Calculated properties

hybrid DFT (HSE06) run on brookite TiO2, (010) surface, slab thickness = 4.6 Å finished: computed VBM–CBM gap = 5.01 eV [experimental value: bulk TiO2 (brookite, Pbca): band gap = 3.2 eV (approximate)]
DFT-PBEsol run on ordered Mg0.4Zn0.6Te (space group Cm, monoclinic), substitutional silver on the zinc site (site 3 of 3), substituted fraction x = 1/9 (remark: doubtful) finished: net spin magnetic moment per cell = 0.293 Bohr magnetons, maximum local spin moment = 0.026 Bohr magnetons
PET-MAD-S 1.6 (machine-learned potential) run on Sn3Si (space group Imm2) finished: mean atomic volume = 31.3 Å³/atom
DFT-PBE run on ZnHfF6 (space group Fm-3m, cubic), substitutional chromium on the zinc site, substituted fraction x = 1/4 finished: net spin magnetic moment per cell = 4 Bohr magnetons, maximum local spin moment = 3.495 Bohr magnetons
DFT-PBEsol run on Sn3GeSi8 (space group Cm) finished: average bond length from Sn to its 4 closest atoms = 2.560 Å
DFT-PBEsol run on NbFeCoSi (space group F-43m, cubic), (110) surface, slab thickness = 6.2 Å finished: mean nearest-neighbour distance = 2.426 Å, slab thickness between the outermost nuclei = 4.266 Å, shortest interatomic contact = 2.360 Å
DFT-PBEsol run on NiCdZnSn (space group P3m1, trigonal) finished: lowest zone-center optical phonon frequency (negative if imaginary) = 98.59 1/cm
SevenNet-0 (machine-learned potential) run on ordered Ba0.5Sr0.5TiO3 (space group I4mm, tetragonal), substitutional fluorine on the oxygen site (6-fold site), substituted fraction x = 1/18 finished: substitution energy = -0.59 eV